Computed values

compound, space group, case, theory, remark, result
LaSbTe, I4/mmm, face: (0 0 1), "r2SCAN+rVV10, with faces that a learned potential relaxed and DFT didn't", -, E_form of a 5 nm particle from MLFF-relaxed slabs not re-relaxed in DFT -1.307 eV per atom
As1 Ca1 Pd1, "P63/mmc, #194", -, DFT-r2SCAN, -, cell volume per atom 21.4 A^3/atom
indium antimonate, "P-421m, #113", -, optB86b-vdW, -, net spin moment 0.00 μ_B/atom
4H polytype of SiC containing 10^20.5 Al dopant atoms/cm³ after 2200 °C growth in a 10^−4 bar hydrogen ambient with anion share 0.8 followed by annealing at 1675 °C, -, -, r2SCAN, "hydrogen from H2 or its compound with the anion, whichever gives it the lower chemical potential", log10 of the p-type carrier density in 1/cm³ 20.50; solid solubility as log10(atoms/cm³) 20.62; dopant chemical potential relative to saturation -0.124 eV